Formula & Space group & Case & Functional & Remark & Result \\
\hline
Mg3ZnO4 & R-3m & (11-20) surface, 6.0 Å film & HSE06+D3(BJ)-ATM & - & valence band maximum below the vacuum level 5.70 eV \\
yttrium sesquiselenide & R$\bar{3}$m, rhombohedral & nanosheet, 3 ML & PET-OMat-S+D3(BJ) (machine-learned potential) & - & energy of cleavage 0.33 J/m2 \\
Sn9Se16Cl2 & R3m & far pair & MACE-MPA-0+D3(BJ) (machine-learned potential) & - & pair interaction energy (negative = attractive) 0.069 eV \\
Na$_4$SSe (101) surface & P4/mmm, tetragonal & 3.8 Å thick layer & PBE+D3(BJ) & doubtful: it includes the strain energy of another functional's geometry & surface formation energy 0.39 J/m2 \\
beta-silicon carbide (110) surface & - & H-capped slab of thickness 10.9 Å & PBE & - & EA 3.26 eV \\
Ga2SeS & Cm & sheet, 2 layers & PBE0@PBE & doubtful & EA 3.08 eV \\
Y$_3$Al$_2$InN$_6$ & P31m, trigonal & neutral V$_\text{N}$ (next to 1 In and 3 Y), 36-atom cell, μ$_i$ = μ$_i$(pure element) & MACE-MPA-0 (machine-learned potential) & - & formation energy E$_f$ 2.11 eV \\
CdZn$_4$S$_5$ (11$\bar{2}$0) surface & R3m, rhombohedral & 7.7 Å thick layer & PET-MAD-S 1.6 (machine-learned potential) & - & surface formation energy 0.47 J/m2 \\
beta-silicon nitride & P6$_3$/m, hexagonal & Se$_\text{N}$ (site 2 of 2), 1 out of 16 & LDA & doubtful: it includes the strain energy of another functional's geometry & energy of substitution 7.44 eV \\
Heusler Co$_2$MnGa (110) surface & Fm$\bar{3}$m, cubic & 4.0 Å thick layer & PBEsol & - & WF 4.68 eV \\
TaNbCN & P3m1, trigonal & neutral C$_\text{i}$, supercell of 36 atoms & PBEsol & - & mean density of states in a window of roughly ±0.4 eV centred on E$_F$ 0.365 states/eV per atom \\
PdAsP & Cc, monoclinic & - & LDA & - & G$_H$ 55.16 GPa; Hill-averaged Young's modulus 142.1 GPa; frequency of the highest optical mode at Γ in the computed cell 412.1 cm⁻¹; energy of mixing ΔE$_{mix}$ (reference states: PdAs$_2$ and PdP$_2$, both in space group C2/c) 20.77 meV per atom; Hill-averaged Poisson ratio 0.288; polycrystalline longitudinal sound velocity 5.244 km s⁻¹ \\